{"formula": "YCd4SbO4", "sg": "#123", "case": "under an applied pressure of 2.5 GPa", "xc": "HSE06", "theoretical direct gap Eg,dir [eV]": 0.755}
{"formula": "PbZrO3", "sg": "#221", "xc": "PBE", "theoretical direct gap Eg,dir [eV]": 2.438}